DFT results

crystal; symmetry; system; theory; result
K₃Cl₂I; P3̄m1; (112̄0) facet, slab thickness = 4.6 Å; HSE06; IP 6.19 eV
PtMn₂Ti; P4/mmm; Mo at the Ti position (MoTi), substitution level 1/8; r2SCAN+rVV10; ΔE_sub 1.66 eV